First-principles data

Au6Mg (space group P4/mmm) by DFT (r2SCAN) -> reflectance (450 nm) 51 %, reflectance (550 nm) 67 %, reflectance (633 nm) 77 %, reflectance (650 nm) 78 %
C2Hf4InMg (space group P-6m2) by DFT (r2SCAN) -> reflectance (450 nm) 43 %, reflectance (550 nm) 44 %, reflectance (633 nm) 46 %, reflectance (650 nm) 49 %
PtSnSrZn2 (space group Imm2) by DFT (r2SCAN) -> reflectance (450 nm) 58 %, reflectance (550 nm) 68 %, reflectance (633 nm) 70 %, reflectance (650 nm) 69 %
CoGe4PdY2 (space group Amm2) by DFT (r2SCAN) -> reflectance (450 nm) 47 %, reflectance (550 nm) 45 %, reflectance (633 nm) 45 %, reflectance (650 nm) 46 %